Computed values

DFT-r2SCAN predicts that VWP4 (Cm) has a log moment slope with log volume of 6.27 and a hydrostatic bulk modulus of 169 GPa.
DFT-r2SCAN gives BaPtAsO6 (P312) a net moment of 0.11 μB/atom.